Computed values

acetic acid-induced Si–O scission in Si(OSiH₃)₂F-OSiH₃ (a cluster mimicking SiO₂) in aqueous medium, 3 further explicit waters, etchant at 1 mol/L, associative path
functional: PBE0-D3(BJ)/SMD//B3LYP-D4
remark: this method missed its lab check; the change with temperature is unreliable
log10 of the Eyring rate constant per bond (s⁻¹) at 80 °C and 1 M etchant: -1.3

bond-breaking attack by water, assisted by H2NCH2CH2NH2, on the Si–C bond of the low-k SiOCH model cluster Si(OSiH₃)₂(OH)–CH₃ in the aqueous phase, 3 further explicit waters, etchant at 1 mol/L, associative path
functional: r2SCAN-D4/SMD//B3LYP-D4
remark: this method missed its lab check; the change with temperature is unreliable
log10 of the Eyring rate constant per bond (s⁻¹) at 80 °C and 1 M etchant: -10.0